DFT results

compound & symmetry & case & functional & remark & result \\
\hline
TiZrBi2Br2 & - & sheet & PBEsol & doubtful & electronic density of states near the Fermi level (within about 0.2 eV) 0.545 states/eV per atom \\
RuCo2Si6 & P-3m1 & - & r²SCAN & - & electronic density of states near the Fermi level (within about 0.2 eV) 0.340 states/eV per atom \\
Ni2MnTl & Fm-3m & - & WC & - & electronic density of states near the Fermi level (within about 0.2 eV) 0.678 states/eV per atom; mean Fermi speed 4.627 10⁵ m/s; spin polarization near the Fermi level -33.75 %; max. atomic spin moment m$_s$ 3.561 μ_B \\
Zr$_3$CN & R$\bar{3}$ & - & PBEsol & - & electronic density of states near the Fermi level (within about 0.2 eV) 0.726 states/eV per atom; shear modulus (VRH average) 98.54 GPa; Young's modulus (Voigt–Reuss–Hill average) 253.5 GPa; elastic constant C$_{11}$ 324.2 GPa; elastic constant C$_{12}$ 150.4 GPa; elastic constant C$_{13}$ 120.6 GPa \\
AgCdO2 & R-3m & - & PW91 & - & electronic density of states near the Fermi level (within about 0.2 eV) 0.784 states/eV per atom; mean Fermi speed 3.533 10⁵ m/s \\
HgSnSTe & P4/mmm & at p = 1.5 GPa & TPSS & - & electronic density of states near the Fermi level (within about 0.2 eV) 0.377 states/eV per atom; mean Fermi speed 6.750 10⁵ m/s \\
LiZnAuSn & F$\bar{4}$3m & - & r²SCAN & - & electronic density of states near the Fermi level (within about 0.2 eV) 0.216 states/eV per atom \\
Pb9Si & R3m & - & PBE & doubtful & electronic density of states near the Fermi level (within about 0.2 eV) 0.247 states/eV per atom \\